[optB88-vdW//r2SCAN+rVV10] amorphous HfO2 with 6.7 OH per nm², reaction O-H* + CoCp(CO)2 → O-Co(CO)2* + CpH (CoCp(CO)2 = dicarbonyl(cyclopentadienyl)cobalt), 1.19 nm² cell (remark: r2SCAN+rVV10 missed its lab check on barriers; one patch of a glass that a learned potential made; other bonds change too; the saddle may be that of another motion): activation barrier from the adsorbed state = 1.79 eV, transition-state energy referenced to the reactants at infinite separation = 0.76 eV
[transition-state theory on r2SCAN+rVV10] pristine W(110), bis(acetylacetonato)dioxomolybdenum adsorbed on a full inhibitor layer of acetylacetone (enol) (bound by Hacac → C5H7O2* + ½ H2; 2.7 per nm²), less one molecule per cell,, 1.48 nm² periodic slab model (remark: not checked against measurements; with estimated vibrations): Arrhenius activation energy of molecular desorption at 250 °C = 4.98 eV, log10 of the desorption prefactor of the molecularly adsorbed species in s⁻¹ at 250 °C = 22.9, log10 k_des (k_des in s⁻¹) for desorption of the intact molecule at 150 °C = -36.4, log10 k_des (k_des in s⁻¹) for desorption of the intact molecule at 250 °C = -25.0, log10 k_des (k_des in s⁻¹) for desorption of the intact molecule at 350 °C = -17.4
[transition-state theory on HSE06-D3(BJ)//r2SCAN+rVV10] model SiOCH: methylated a-SiO2, 2.8 Si-CH3 nm⁻², 1.4 OH nm⁻², reaction O-H* + Ir(acac)3 → O-Ir(acac)2* + Hacac (Ir(acac)3 = tris(acetylacetonato)iridium) at a full inhibitor layer of (dimethylamino)trimethylsilane (bound by SiMe3(NMe2) + H* → SiC3H9* + C2H7N; 0.7 per nm²), A = 1.45 nm², P = 10 Pa (remark: not checked against measurements; crowded by its periodic images; one patch of a glass that a learned potential made; the slab may have a lower form; with estimated vibrations): common logarithm of the net per-site reaction rate in s⁻¹ at 250 °C, competition from other reactions ignored = -20.2, common logarithm of the net per-site reaction rate in s⁻¹ at 350 °C, competition from other reactions ignored = -16.9
[transition-state theory on optB88-vdW//r2SCAN+rVV10] bare TiN(100), reaction Mo(cht)(CO)3 → C10H7MoO3* + H* (by C-H scission, on the surface's metal atoms; Mo(cht)(CO)3 = tricarbonyl(cycloheptatriene)molybdenum) at a full inhibitor layer of 3-hexyne (bound by hexyne → C6H9* + ½ H2; 2.8 per nm²), 1.78 nm² cell, gas at 10 Pa (remark: not checked against measurements; with estimated vibrations): Arrhenius activation energy for reaction from the adsorbed state (250 °C) = 2.37 eV, log10 k_fwd (k_fwd in s⁻¹, adsorbed reactant) at 250 °C = -12.1, base-10 logarithm of the reactive sticking coefficient, 250 °C = -23.5
[transition-state theory on r2SCAN+rVV10] pristine Ru(0001), reaction HfCp2Me2 → C12H15Hf* + H* (by C-H scission; HfCp2Me2 = bis(cyclopentadienyl)dimethylhafnium) at a full inhibitor layer of trimethoxy(propyl)silane (bound by Si(nPr)(OMe)3 → SiC6H15O3* + ½ H2; 1.9 per nm²), less one molecule per cell,, A = 1.57 nm², P = 10 Pa (remark: not checked against measurements; assumes that the H is carried off; with estimated vibrations): common logarithm of the net per-site reaction rate in s⁻¹ at 150 °C, competition from other reactions ignored = 4.1, common logarithm of the net per-site reaction rate in s⁻¹ at 250 °C, competition from other reactions ignored = 4.1, common logarithm of the net per-site reaction rate in s⁻¹ at 350 °C, competition from other reactions ignored = 4.1